Simulation summary

rhombohedral InGa2B2As5 (space group #160), at 3 gigapascals / r2SCAN meta-GGA / calculated band gap: 0.00 eV
MnP-type NiGe, under biaxial strain of +0.8% in the (010) plane / r2SCAN+SOC / density of states within about 0.2 eV of the Fermi level: 0.313 states/eV per atom / energy relative to the unstrained cell: 0.749 meV/atom / mean in-plane stress, positive in tension: 1.098 GPa
cubic MnZrF6 (space group #225) / r2SCAN+rVV10 / largest spin moment on one atom: 4.433 μB
monoclinic Y2AgP2O (space group #12) / MACE-MPA-0 (machine-learned potential) (remark: without LO-TO splitting) / highest zone-center phonon frequency: 414 cm⁻¹